Simulation summary

SrHf(BO₃)₂ (R3̄), temp. 600 K | r2SCAN | median phonon mean free path for heat conduction: 10 nm | median velocity of the phonons responsible for heat conduction: 2.7 km/s | median phonon scattering time for heat-carrying modes: 3.1 ps
Mg₂CoCr₃S₈ (R3̄m), temp. 600 K | r2SCAN | median phonon mean free path for heat conduction: 60 nm | median velocity of the phonons responsible for heat conduction: 3.4 km/s | median phonon scattering time for heat-carrying modes: 14 ps